Q: What does r2SCAN+rVV10 give for a (112̄0) slab of hexagonal MoTe in P6₃/m, No. 176?
A: The specific surface energy is 0.2 J/m².

Task: estimate the DFT-r2SCAN result for a (101̄) slab of triclinic La₄AgO₇ in P1̄, No. 2.
Answer: specific surface energy 0.8 J/m²

Task: estimate the DFT-r2SCAN result for a (061) slab of orthorhombic LaPO in Cmcm, No. 63 (remark: perhaps lowered by a distortion).
Answer: specific surface energy 0.8 J/m²

Task: estimate the DFT-r2SCAN result for a (101̄0) slab of hexagonal Hf₆NiBi₂ in P6̄2m, No. 189 (NM calculation).
Answer: specific surface energy 1.4 J/m²

Task: estimate the DFT-PBEsol result for a (101̄0) slab of hexagonal BaPd₃Cu₂ in P6/mmm, No. 191.
Answer: specific surface energy 1.3 J/m²

Task: estimate the DFT-r2SCAN result for a (111) slab of tetragonal SrBe₈Cd₇Sn₁₆P₃₂ in P4̄, No. 81 (remark: may be polar).
Answer: specific surface energy 0.8 J/m²

Task: estimate the DFT-r2SCAN result for a (110) slab of suolunite (Ca₂Si₂O₅(OH)₂·H₂O).
Answer: specific surface energy 0.7 J/m²

Task: estimate the DFT-r2SCAN result for a (111̄) slab of triclinic Hf₃Ni₇ in P1̄, No. 2 (NM calculation).
Answer: specific surface energy 2.4 J/m²